Computed values

At the LAK level, tetragonal copper(II) oxide in P4_2/mmc, no. 131 (uniaxial strain ε = +1.2% along [001]) shows a density of states within about 0.2 eV of the Fermi energy of 0.548 states/eV per atom, an average v_F of 2.985 10⁵ m/s, an elastic strain energy of 1.191 meV atom⁻¹ and a uniaxial stress (tension positive) of 2.899 GPa.